Computed values

A vacancy–Hf defect pair (V_Al–Hf_Al) in 2H-aluminium nitride (charge 0, spin 1, about Cs symmetry, nucleus: Hf with 5 N at 1.95 to 2.60 Å, part of the defect, 4.3 Å from the atom with the most spin) was studied in HSE06, where its Voronoi spin population of the atom equals 0.004 electrons and its integrated d spin density inside the atomic PAW sphere equals 0.003 electrons.

monoclinic (P21/c) Hf₀.₅Zr₀.₅O₂ with Ga on 3.12% and Sc on 3.12% of cation sites and compensating vacancies on 1.56% of O sites (0 GPa, Hf₁₅Zr₁₅GaScO₆₃ quasirandom supercell, single configuration) was studied in PBEsol, where its ⟨ε^S⟩, static relative permittivity equals 19.5, its lowest principal static dielectric constant at constant strain equals 16.5, its intermediate principal static dielectric constant (strain-clamped) equals 20.4 and its ε_max^S (static, largest principal value) equals 21.6.

The reaction HCl(g) → HCl(surface, split or whole) on GaN(10-10), with one NH2 on each top Ga and one H on each top N, after adsorbing 4.1 HCl per nm² (0.99 nm² cell) was studied in RPBE//r²SCAN+rVV10 (remark: not checked against measurements), where its mean energy of reaction for building up this coverage from zero equals -0.99 eV and its mean reaction energy between 2.0 nm⁻² and this coverage equals -0.86 eV.

Within r2SCAN, a Zn atom (bonded to 4 O; 3.62 Å from the defect) at interstitial H (charge -1; as a hydroxyl; nearest metals Ga at 2.3 Å, Zn at 2.4 Å, Ga at 2.6 Å, Ga at 2.7 Å and Zn at 2.8 Å) in gallium zinc oxide (amorphous, 1 Ga per 2 Zn) (remark: such values missed their lab check; a learned potential made the glass; it may ionize in a larger cell; metals trap two of the electrons, and in HSE06 such forms are almost never as stable as charge +1) is found to have a ⁶⁷Zn quadrupole coupling C_Q (eQV_zz/h) of 16.0 MHz and a quadrupole asymmetry parameter η of 0.83.

vacancy-compensated Al-doped Pca2₁ ZrO₂, Al on 12.5% of cation sites and vacancies on 3.12% of O sites ((111) thin film under +2% biaxial strain, one quasirandom Zr₂₈Al₄O₆₂ supercell) was studied in r²SCAN+rVV10 (remark: the polar phase is strongly distorted), where its Bader charge of Al (average) equals 2.59 e, its Bader charge of Zr (average) equals 2.68 e and its Bader charge of O (average) equals -1.38 e.

Within r2SCAN, an O atom (bonded to 3 Ga; 2.80 Å from the defect) at interstitial H (charge +1; as a hydroxyl; nearest metals Ga at 2.5 Å, Ga at 2.5 Å, Ga at 2.8 Å, Ga at 2.9 Å and Ga at 3.2 Å) in Ga₂O₃ in the amorphous state (remark: such values missed their lab check; a learned potential made the glass; includes a lasting rearrangement of the glass) is found to have a ¹⁷O quadrupolar coupling constant C_Q of -3.89 MHz and a quadrupole asymmetry parameter η of 0.83.

Within LC-ωPBE-D3(BJ)/SMD//B3LYP-D4, the oxidation of the Al–As bond in the AlAs cluster model AlCl₂(H₂O)-AsH₂ by Br₂ in aqueous solution (stepwise oxidation mechanism, 3 additional explicit waters, etchant concentration 1 mol/L) (remark: this method missed its lab check; includes the metal's uptake of water; the metal may hold too few waters) is found to have a free energy of the pre-reaction complex with respect to the isolated reactants at 25 °C of -5.8 kJ/mol, a Gibbs energy of the intermediate relative to the separated reactants (with the bond whole and no new group other than water on the metal after the oxidant has split, 25 °C) of -256.2 kJ/mol, a Gibbs free energy of TS2 (Al–As bond cleavage) relative to the separated reactants at 25 °C of -247.9 kJ/mol and a relative Gibbs energy of the post-reaction complex (25 °C, separated reactants as zero) of -287.4 kJ/mol.

Within PBEsol + Landauer transport, O solute at the Σ9 (114)[11̄0] STGB in fcc Ir (sitting substitutionally on Ir positions, solute excess counted as 0.8 solute atoms per nm²) (remark: the same calculation in r2SCAN missed its lab check on pure metals' clean boundaries; a lower structure may exist; may not be converged) is found to have a solute-induced increase in specific grain boundary resistance of 0.024 fΩ m², a RA product of 0.568 fΩ m², an average reflection probability R of 53.9 % and an area-normalized Landauer conductance of 0.9498 ×10¹⁵ S/m².

Within PBEsol ΔSCF on r²SCAN+rVV10 geometries, an F atom (bonded to Ti; accepting an H bond from O; one of 2 alike) of intact adsorbed TiF4 on monoclinic HfO₂(1̄11) hydroxylated to 2.3 bridged and 2.3 terminal OH groups/nm² (θ = 0.76 nm⁻²) (remark: its lab check passed, but had no case like this) is found to have a F 1s binding energy (referenced to the vacuum level of the adsorbate-free surface, calibrated to one measured line) of 689.77 eV.

Within r²SCAN+rVV10, the removal of one surface atom as Si(g) on 4H-SiC(0001̄) slab whose top C atoms each carry one H, after adsorbing 2.0 O per nm² (0.98 nm² surface cell) (remark: not checked against measurements; a rebuilt layer, which a real surface needn't reach; an upper bound; on the hexagonally stacked one of this polytype's two terraces) is found to have an E_removal (easiest site found, any ligands from the surface) of 9.51 eV.

H₂O₂* → 2 OH* at an Mo(110) surface covered beforehand by 2.3 (EtCp) per square nanometre (surface cell area 1.75 nm²) was studied in harmonic transition-state theory on optB88-vdW//rev-vdW-DF2 (remark: the same calculation in rev-vdW-DF2 missed its lab check on clean surfaces' barriers; any barrier to entering the layer is left out; no saddle, as the path falls straight to the products), where its log10 of the reactive sticking probability at 300 °C, assuming no blocking by the layer equals 0.0.

Within r²SCAN+rVV10, the band of the antisymmetric Si-C stretch of CH3 bonded to Si (mixed with the rock of CH3 bonded to Si; skeletal bend at Si bonded to two C, N and O; one mode per cell) at the reacting site before the step O-H* + O-SiMe2(NMe2)* → (O)2SiMe2* + HNMe2 (earlier: SiMe2(NMe2)2 binds at O-H and loses NMe2 as HNMe2) on SiO₂ (amorphous, surface OH: 4.1 nm⁻²) (cell area 1.5 nm²) (remark: one small patch, and a learned potential made the glass) is found to have a weight of the assigned motion in the band of 52 %.